## Al3GaO6 (R3), Cd substituting for Ga, 1 in 4
r2SCAN meta-GGA results
remark: doubtful: it includes the strain energy of another functional's geometry
ΔE_sub: 4.91 eV

## (1 1 0)-oriented CuAu-type NiPt surface, 13.3 Å film
GGA-PBEsol results
DOS near EF (about ±0.2 eV): 1.542 states/eV per atom
electron spin polarization in an energy window around EF: -48.75 %

## Be1 O2 Zn1 (P3m1), Cd incorporated on the Zn sublattice, 1 in 9
GGA-PBE results
ΔE_sub: 1.79 eV

## Hf1 Pt2 S6 (P-31m), 2D sheet, 2 layers
r²SCAN+D3(BJ) results
hole effective mass (harmonic mean over directions): 1.001 m_0

## Al1 As1 B1 Bi1 (R3m)
PBE+D4 results
calculated minimum direct energy gap: 0.264 eV

## ordered InP0.4As0.4Sb0.2 (I-4m2)
GGA-PBE results
remark: doubtful: it includes the strain energy of another functional's geometry
formation enthalpy: -0.16 eV per atom

## (0 0 1)-oriented rock-salt PbSe surface (Fm-3m), 9.3 Å film
SevenNet-l3i5 (machine-learned potential) results
surface formation energy: 0.22 J/m²

## TaW6 (C2/m), (001) surface, 14.0 Å film
r2SCAN meta-GGA results
remark: doubtful: it includes the strain energy of another functional's geometry
surface formation energy: 4.06 J/m²

## (1 1 0)-oriented Ag1 Cs2 F6 Ga1 surface (Fm-3m), 6.4 Å film
GGA-PBE results
mean nearest-neighbour (NN) spacing: 2.184 Å
distance between the top and bottom atomic planes of the slab: 5.430 Å
closest atom–atom distance: 1.863 Å

## Al1 Ge2 Ni12 Si1 (I4/mmm)
GGA-PBE results
largest local magnetic moment (spin contribution): 0.060 μB
Ni6GeSi–Ni6GeAl mixing energy (P4/mmm endmembers as reference): 1.629 meV atom⁻¹

## (1 0 0)-oriented Bi1 Cu1 O1 Se1 surface (P4/nmm), 7.9 Å film
r2SCAN meta-GGA results
remark: doubtful: it includes the strain energy of another functional's geometry
surface formation energy: 0.48 J/m²

## (11-20)-oriented Li3N-type Na3N surface, 8.9 Å film
AM05 results
WF: 1.49 eV